Au₃Cu₈ in No. 12, neutral Au vacancy defect (next to 12 Cu), 33 atoms per supercell / r2SCAN / electronic density of states near the Fermi level (within about 0.4 eV) 0.293 states/eV per atom
HfRh₂Zn in No. 123 / rev-vdW-DF2 / electronic density of states near the Fermi level (within about 0.4 eV) 0.182 states/eV per atom
ScCo2In in P4/mmm / r2SCAN / electronic density of states near the Fermi level (within about 0.4 eV) 0.438 states/eV per atom
TaWGeSi₃ in No. 99, neutral Si vacancy defect (next to 1 Ge, 4 Si, 1 Ta and 4 W), 24 atoms per supercell / PBEsol / electronic density of states near the Fermi level (within about 0.4 eV) 0.359 states/eV per atom